crystal	system	theory	remark	result
Ge–Ge bond cleavage in the SiGe cluster model Ge(GeH3)(SiH3)(OH)-GeH3 by F⁻ in aqueous solution	3 further explicit waters, etchant at 1 mol/L, direct path with no adduct	PBE0-D3(BJ)/SMD//B3LYP-D4	this method missed its lab check; the change with temperature is unreliable; ωB97M-V's barriers for Ge and SiGe are far above those from measured etch rates	log10(k_Eyring/s⁻¹) per bond at 80 °C with 1 mol/L etchant -8.1
the aqueous cleavage of the W-O bond of WO2(OH)-OWO2OH (a cluster model of WO3) by water (helped by NH3)	3 further explicit waters, etchant at 1 mol/L, hydrolysis	r2SCAN-D4/SMD//B3LYP-D4	this method missed its lab check; the change with temperature is unreliable; the metal has fewer neighbors than in many solids, so may react far more easily than its film; the metal may hold too few waters; ωB97M-V's barriers on metals are below measured ones; forms with a further bridge, which can be much lower, were left out	log10(k_Eyring/s⁻¹) per bond at 80 °C with 1 mol/L etchant 6.4
aqueous oxidation of the Si-C bond of SiF3-CH3 (a cluster model of a low-k organosilicate) by peracetic acid	3 further explicit waters, etchant at 1 mol/L, multistep oxidation	r2SCAN-D4/SMD//B3LYP-D4	this method missed its lab check; the change with temperature is unreliable	log10(k_Eyring/s⁻¹) per bond at 80 °C with 1 mol/L etchant -0.1
the aqueous cleavage of the Ge-N bond of Ge(OH)3-NH2 (a cluster model of the oxidised surface of a nitride of Ge) by water	3 further explicit waters, in pure water, associative path	r2SCAN-D4/SMD//B3LYP-D4	this method missed its lab check; the change with temperature is unreliable	log10(k_Eyring/s⁻¹) per bond at 80 °C in pure water 8.2; log10(k_Eyring/s⁻¹) per bond at 160 °C in pure water 7.4
aqueous SiCl3-Cl + H2O reaction (Si–Cl cleavage assisted by HF)	3 further explicit waters, etchant at 1 mol/L, associative path	PBE0-D3(BJ)/SMD//B3LYP-D4	this method missed its lab check; the change with temperature is unreliable	log10(k_Eyring/s⁻¹) per bond at 80 °C with 1 mol/L etchant 2.1
oxidation of the Si–H bond in the silicon cluster model SiH2(SiH3)–H by peracetic acid in water	3 further explicit waters, etchant at 1 mol/L, multistep oxidation	r2SCAN-D4/SMD//B3LYP-D4	this method missed its lab check; the change with temperature is unreliable	log10(k_Eyring/s⁻¹) per bond at 80 °C with 1 mol/L etchant -5.7
HF2⁻-induced splitting of the Si–Si linkage in Si(SiH3)2(OH)-SiH3 (a molecular model of silicon) in water with NH4⁺ present	3 further explicit waters, etchant at 1 mol/L, its parts already together, associative path	LC-ωPBE-D3(BJ)/SMD//B3LYP-D4	this method missed its lab check; the change with temperature is unreliable	log₁₀(k_TST/s⁻¹) per bond (80 °C, [preassociated etchant] = 1 M) -4.1
F⁻ attack on a Si(OSiH3)(OH)2-OSiH3 cluster representing SiO2 with Si–O bond rupture in aqueous medium	3 further explicit waters, etchant at 1 mol/L, associative path	DLPNO-CCSD(T)/CBS//B3LYP-D4 plus ωB97M-V/SMD solvation	this method missed its lab check; the change with temperature is unreliable	log10(k_Eyring/s⁻¹) per bond at 80 °C with 1 mol/L etchant 0.4